{"formula": "SiH3SiH on Si-terminated hexagonal MoSi2(10-11)", "xc": "optB88-vdW//rev-vdW-DF2", "remark": "the same calculation in rev-vdW-DF2 missed its lab check; the surface itself rearranges; some starts fell apart, so it may be short-lived", "E_form using SiH4 gas and H2 gas as references [eV]": -0.91}
{"formula": "Co(CH2CHCH) on Si-terminated CoSi2(111)", "xc": "optB88-vdW//rev-vdW-DF2", "remark": "the same calculation in rev-vdW-DF2 missed its lab check", "energy of formation from Co(s), CH4(g) and H2(g) [eV]": 2.52}
{"formula": "N2_i molecule in a-In-Ga-Zn-O at an In:Ga:Zn atomic ratio of 3:1:1", "case": "at a site beside a void where it rests at charge 0 as an N2 molecule, with N bonded to no metal, and N bonded to no metal, Fermi level at the conduction band minimum, against N2 gas", "xc": "HISS", "remark": "a learned potential made the glass; not checked against measurements; without dispersion; one site in one model", "energy required to form the defect in charge state 0 [eV]": 1.50}
{"formula": "fluorine incorporated in place of oxygen in an amorphous InGaZnO4 network quenched at 3 kelvin per picosecond", "case": "at an O site originally bonded to Ga at 1.84 Å, Ga at 1.86 Å, In at 2.20 Å, Fermi level at the conduction band minimum, against ½F2 and ½O2", "xc": "HSE06 (relaxed in HSE06)", "remark": "a learned potential made the glass; not checked against measurements; one site in one model", "energy required to form the defect in charge state +1 [eV]": 0.15, "energy required to form the defect in charge state -1 [eV]": 1.29}
{"formula": "Ru(CH2C(CH)CH2)(CO)3 adsorbed on a (100)-oriented, aluminum-terminated RuAl substrate", "xc": "optB88-vdW//rev-vdW-DF2", "remark": "the same calculation in rev-vdW-DF2 missed its lab check", "formation energy w.r.t. Ru(s) + CH4(g) + H2O(g) + H2(g) [eV]": 7.18}
{"formula": "adsorbed CCHCCHCO on Ni(111)", "xc": "RPBE//rev-vdW-DF2", "remark": "the same calculation in rev-vdW-DF2 missed its lab check", "formation energy E_f with respect to gaseous CH4, H2O and H2 [eV]": 8.47}
{"formula": "CH2CCCCH adsorbed on Mo(110)", "xc": "r²SCAN+rVV10//rev-vdW-DF2", "remark": "the same calculation in rev-vdW-DF2 missed its lab check", "E_form using CH4 gas and H2 gas as references [eV]": 4.77}
{"formula": "interstitial Cl in amorphous In-Ga-Zn oxide (In:Ga:Zn = 3:2:1)", "case": "mean over sites, Fermi level at the conduction band minimum, against ½Cl2", "xc": "HISS", "remark": "a learned potential made the glass; not checked against measurements", "energy required to form the defect in charge state -1 [eV]": -0.90}